First-principles data

Within r²SCAN on HSE06 geometries, Ge incorporated on the Si sublattice adjacent to an O interstitial (Ge_Si–O_i) in α-quartz silica (charge -1, spin 1/2, about C1 symmetry, nucleus: Si with 4 O at 1.60 to 1.62 Å, 4.25 Å from the atom with the most spin) is found to have a spin density integrated over the atom's Voronoi cell of -0.001 electrons. The etch step PF3(g) → F (on 2 Mg) + PF2 (on 2 Mg and 1 O) (PF3 breaking its P-F bond) on bare (100)-oriented MgO substrate (1.41 nm² cell) was studied in HSE06-D3(BJ)//r²SCAN+rVV10 (remark: not checked against measurements; the path starts from an adduct; the product is barely a minimum; the saddle covers only a later part of the step; the saddle covers only part of the step; the saddle may be that of another motion), where its back-reaction barrier equals 0.00 eV. Within r²SCAN+rVV10, single Bi atom on suspended single-layer 1T-SnS2 with one V_S in the top face (remark: not checked against measurements; may not be converged; from below, a trap on the path costs more to leave) is found to have a ΔE‡ for downward passage through the sheet, relative to the landing site on the upper face of 2.45 eV and a bottom-to-top penetration barrier (Eb) from the as-landed adsorbed state of 1.76 eV. Within r²SCAN-D4//ωB97X-D3(BJ), the loss of H⁻ from LaHCl2 on gas-phase electron attachment to leave neutral LaCl2 (remark: not checked against measurements) is found to have a thermodynamic energy threshold E_thr at 0 K of 2.12 eV. Within scalar-relativistic r²SCAN, the La + Bi system (two neutral atoms in free space) (lowest electronic state found) is found to have a highest occupied molecular orbital (HOMO) energy at r = 2.6 Å of -3.71 eV. Within rev-vdW-DF2, Sb in place of one Co atom 0.9 Å below the Co/Si-terminated CoSi(100) surface (Sb relaxes off the site) (remark: this method missed its lab check on pure metals; the clean slab may be magnetic) is found to have a substitution energy of Sb for Co (Sb referenced to gas-phase SbH3 minus 3/2 H2, Co to ferromagnetic bulk Co) of -1.26 eV. Within r²SCAN + a Boltzmann size-effect model, Al2Ti in Cmmm ((011) top surface, current along [100], single crystal with fully diffuse surfaces, with the a axis shorter than b) (remark: not checked against measurements; its bulk resistivity comes from a calculation that missed its lab check) is found to have a 295 K resistivity of a square nanowire, 5 nm × 5 nm cross-section of 40.8 μΩ·cm, a 295 K resistivity of a square nanowire, 10 nm × 10 nm cross-section of 26.2 μΩ·cm and a 295 K resistivity of a square nanowire, 20 nm × 20 nm cross-section of 18.7 μΩ·cm. Within rev-vdW-DF2//r²SCAN+rVV10, SiF4 adsorbed on bare rutile TiO2(110) (coverage 0.87 per nm², reacted: split into SiF3 (on O and Ti) and F (on Ti), 1 Si-F bond opened) (remark: not checked against measurements; depends on the slab's thickness; other products may be lower) is found to have an energy change on reactive adsorption of the gas-phase molecule (negative if exothermic) of -1.33 eV. Within DD-RSH-CAM, As incorporated on the Ge sublattice (As_Ge) in argutite (germanium dioxide) is found to have a distance between As and its nearest neighbor O in the +1 charge state of 1.82 angstrom, an off-centre displacement of the As atom at charge +1 of 0.00 angstrom, a distance between As and its nearest neighbor O in the -1 charge state of 2.05 angstrom and an off-centre displacement of the As atom at charge -1 of 0.00 angstrom. Within one-shot HSE06 on r²SCAN+rVV10 orbitals and geometries, a freestanding HfO2 membrane with (111) faces and 5 cation layers, derived from the polar oIII polymorph (Pca2_1) (polar axis c, with 1 H2O taken up on each face per 45 Å² cell) (remark: not checked against measurements; sensitive to the arrangement of H; the k-mesh can miss a band edge) is found to have a bulk-based EA of the positively polarized surface of 0.82 eV and an Eea relative to the bulk conduction-band edge (negatively polarised face) of 2.87 eV. Within rev-vdW-DF2, the reaction MoCp(CO)2(NO)(g) + 1/6 (CH3)3CNH2(g) → Mo(s) + 1/6 CH3C(CH2)CH3(g) + 11/8 CH2CHCCH(g) + 3/2 CO2(g) + 7/12 N2(g) (remark: this method missed its lab check, putting depositions too far uphill) is found to have an electronic contribution to the reaction energy of 1.79 eV, a ΔG_rxn (200 °C, each gas at 1 bar) of -0.23 eV, a ΔG_rxn (300 °C, each gas at 1 bar) of -0.62 eV and a ΔG_rxn (400 °C, each gas at 1 bar) of -1.00 eV. Within r²SCAN-D4/SMD//B3LYP-D4, the aqueous cleavage of the Ti-N bond of Ti(OH)3-NHTi(OH)3 (a cluster model of the oxidised surface of a nitride of Ti) by HF2⁻ with NH4⁺ (3 further explicit waters, etchant at 1 mol/L, its parts already together, a path on which the metal first binds the new group) (remark: this method missed its lab check; includes the metal's uptake of water; the metal may hold too few waters; forms with a further bridge, which can be much lower, were left out) is found to have a ΔG of the reactant complex vs. separated reactants (25 °C) of -15.0 kJ mol⁻¹, a first transition-state free energy with respect to infinitely separated reactants (titanium–fluorine bond formation and hydrogen transfer, 25 °C) of 5.5 kJ mol⁻¹, a free energy of intermediate 1 (bond not yet cleaved, new ligand other than water bound to the metal) at 25 °C with respect to the separated reactants of -67.3 kJ mol⁻¹, a ΔG(separated reactants → transition state 2) for forming the Ti–F bond at 25 °C of -44.0 kJ mol⁻¹, a ΔG of the second intermediate vs. separated reactants (bond intact, new ligand other than H2O on the metal, 25 °C) of -84.6 kJ mol⁻¹ and a Gibbs free energy of TS3 (Ti-N bond cleavage) relative to the separated reactants at 25 °C of -63.7 kJ mol⁻¹. Within r2SCAN meta-GGA, a Hf monovacancy (V_Hf) in ordered Hf0.5Zr0.5O2 in Pc (polar orthorhombic phase, Hf and Zr in alternate (001) planes, charge -4, atom: Hf with 7 O at 2.05 to 2.23 Å, 3.5 Å from the defect) is found to have a ground-state Bader charge of Hf of 2.64 e and a shift in the QTAIM atomic charge of Hf from its value in the defect-free crystal of -0.02 e. amidinate ligand loss Al(Me-amd)(C2H5)2* → Al(C2H5)2* + Me-amd* on mixed Al/Co-terminated CoAl(110) (Me-amd: N,N'-dimethylacetamidinate) was studied in harmonic transition-state theory on optB88-vdW//rev-vdW-DF2 (remark: the same calculation in rev-vdW-DF2 missed its lab check on barriers), where its log₁₀ of the forward rate constant kf (s⁻¹) at 200 °C equals 12.1, its log₁₀ of the forward rate constant kf (s⁻¹) at 300 °C equals 12.3, its log₁₀ of the forward rate constant kf (s⁻¹) at 400 °C equals 12.5, its log10 of the site-normalized backward rate constant in s⁻¹ at unit coverages, 300 °C equals 11.4 and its log10 of the reactive sticking coefficient at 300 °C equals 0.0. Within HSE06 ΔSCF on r²SCAN+rVV10 geometries, a C atom (bonded to 3 H and C; one of 2 alike) of intact adsorbed AlMe2(OiPr) on (0001) surface of β-Si3N4 with NH2 and NH coverages of 6.0 and 6.0 nm⁻² (coverage 0.67 per nm²) (remark: not checked against measurements) is found to have a carbon 1s core-electron binding energy shift (ΔCEBE) relative to C bonded to 3 H and one C in gaseous (CH3)2AlOCH(CH3)2 of -1.84 eV. Within RPBE//r²SCAN+rVV10, the reaction O(surface) + F2(g) → 2 F(surface) + 1/2 O2(g) on F-modified alpha-Al2O3(0001) carrying 15.3 bridging F per nm², after each of 2.9 O per nm² was replaced by 2 F (1.37 nm² cell) (remark: not checked against measurements; a rebuilt layer, which a real surface needn't reach) is found to have a mean reaction energy between zero coverage and this coverage of -3.51 eV.